## orthorhombic Cd8S5SeTe2 (space group #25), neutral vacancy on the tellurium sublattice, 32-atom cell
r2SCAN results
mean outward shift of the defect site's first shell of neighbours: -0.399 Å
largest shift of a host atom: 0.724 Å

## orthorhombic Bi3AgO4Br2 (space group #38), tin substitutional on bismuth (site 2 of 3), 1 in 9
PBEsol results
remark: doubtful: it relaxed to a cell whose proportions differ from the given one's by over 8%
computed widest gap near the Fermi level: 0.492 eV
computed gap between filled and empty levels: 0.221 eV

## tetragonal NiRb2Br4Cl2 (1 0 1) surface (space group #139), 11.6 Å film
PBEsol results
remark: doubtful: the gap is so narrow that the bands may be crossed or inverted
computed band gap: 0.1 eV

## triclinic In4Pd5Pt4 (space group #2), neutral palladium-on-platinum antisite (site 1 of 2), 26-atom cell
PBEsol results
density of states within about 0.4 eV of the Fermi level: 0.432 states/eV per atom

## rhombohedral Ni4SrO8 (space group #166), platinum substitutional on nickel (site 1 of 2), 1 in 8
N12-SX results
computed widest gap near the Fermi level: 0.817 eV
computed gap between filled and empty levels: 0.000 eV
net spin moment of the cell: 4 μB
largest spin moment on one atom: 1.655 μB

## rhombohedral MnNa2TeO6 (space group #146), selenium substitutional on oxygen (3-fold site), 1 in 24
PBEsol results
net spin moment of the cell: 12 μB
largest spin moment on one atom: 2.504 μB

## CaLa5S8 (space group I-4), neutral S interstitial, 28-atom cell, from the pure elements
PBEsol results
defect formation energy: 0.9 eV

## Fe2Al (space group I4/mmm), (100) surface, 4.3 Å film
HSE06 results
computed band gap: 0.0 eV

## tetragonal Bi2CuTi4 (1 0 1) surface (space group #140), 6.5 Å film
r2SCAN results
mean distance to the nearest neighbour: 2.608 Å
distance between the film's outermost nuclei: 5.611 Å
shortest distance between two atoms: 2.401 Å

## rhombohedral NiRu5 (10-10) surface (space group #155), 4.0 Å film
r2SCAN results
mean distance to the nearest neighbour: 2.425 Å
distance between the film's outermost nuclei: 2.515 Å
shortest distance between two atoms: 2.344 Å

## cinnabar HgTe, bismuth substitutional on mercury, 1 in 12
LDA results
substitution energy: 0.3 eV

## Sc2Cu3Ga (space group R-3m), Al substituting for Ga, 1 in 4
SevenNet-l3i5 (machine-learned potential) results
substitution energy: -0.1 eV

## FeAl3Si2 (space group Pbcn), Ga substituting for Si, 1 in 8
PBEsol results
substitution energy: 0.3 eV

## Mg4CdHgSe6 (space group P1)
MACE-MPA-0+D3(BJ) (machine-learned potential) results
shear modulus (Hill average): 15.33 GPa
Young's modulus (Hill average): 41.60 GPa
highest zone-centre vibration of the computed cell: 284.7 cm⁻¹
energy of mixing from Mg2CdSe3 and Mg2HgSe3 in the Cc structure: -0.242 meV/atom
Poisson's ratio (Hill average): 0.357
longitudinal speed of sound in a polycrystal: 3.906 km/s

## Sn2S3, antimony substitutional on sulfur (2-fold site) in a sheet, 1 in 18
PBEsol results
remark: doubtful
work function: 4.8 eV

## orthorhombic AlGa5N6 (space group #21), neutral vacancy on the nitrogen sublattice (next to 1 Al and 3 Ga), 24-atom cell, from the pure elements
PBEsol+D3 results
remark: doubtful: it includes the strain energy of another functional's geometry
defect formation energy: 4.6 eV